DFT results

* TiO₂ (brookite, 2 Hf in place of Ti per 8 f.u. cell), quasi-random site occupation (one cell), zero-stress geometry: PBEsol (remark: the same calculation in r2SCAN+rVV10 missed its lab check; these methods wrongly put other TiO2 phases below rutile; the brookite cell's phonons weren't tested) E − E_rutile -47.1 meV per formula unit
* (In, Sb) co-doped TiO₂ in the α-PbO₂ structure (1 In and 1 Sb on Ti sites per 8 f.u.), lowest-energy configuration found, zero stress: LDA (remark: the same calculation in r2SCAN+rVV10 missed its lab check; these methods wrongly put other TiO2 phases below rutile; the α-PbO2-type cell's phonons weren't tested) E − E_rutile -37.3 meV per formula unit
* anatase TiO2 with 1 Gd for Ti and 1 F for O in 8 formula units, lowest arrangement found, stress-free: r2SCAN+rVV10 (remark: this method missed its lab check; these methods wrongly put other TiO2 phases below rutile) E − E_rutile -41.3 meV per formula unit
* TiO₂ (brookite, 2 Si in place of Ti per 8 f.u. cell), quasi-random site occupation (one cell), zero-stress geometry: HSE06 on r2SCAN+rVV10 geometries (remark: the same calculation in r2SCAN+rVV10 missed its lab check; these methods wrongly put other TiO2 phases below rutile; the brookite cell's phonons weren't tested) E − E_rutile -32.3 meV per formula unit
* anatase TiO₂:Er (2 Er replacing Ti, 1 O vacancy, 12-formula-unit cell), lowest-energy configuration found, zero stress: LDA (remark: the same calculation in r2SCAN+rVV10 missed its lab check; the rutile cell can't hold a distortion that may lower it; these methods wrongly put other TiO2 phases below rutile) E − E_rutile -40.7 meV per formula unit
* anatase TiO₂ supercell of 16 formula units with 1 La and 1 Ta substituting for Ti, lowest-energy configuration found, zero stress: HSE06 on r2SCAN+rVV10 geometries (remark: the same calculation in r2SCAN+rVV10 missed its lab check; the rutile cell is partly reconstructed; the rutile cell can't hold a distortion that may lower it; these methods wrongly put other TiO2 phases below rutile) E − E_rutile -101.2 meV per formula unit
* anatase TiO₂ supercell of 8 formula units with 1 Be and 1 W substituting for Ti, lowest-energy configuration found, zero stress: PBEsol (remark: the same calculation in r2SCAN+rVV10 missed its lab check; the rutile cell is partly reconstructed; these methods wrongly put other TiO2 phases below rutile) E − E_rutile -10.6 meV per formula unit
* anatase TiO2 with 1 Al for Ti and 1 Sb for Ti in 8 formula units, lowest arrangement found, stress-free: LDA (remark: the same calculation in r2SCAN+rVV10 missed its lab check; these methods wrongly put other TiO2 phases below rutile) E − E_rutile 22.5 meV per formula unit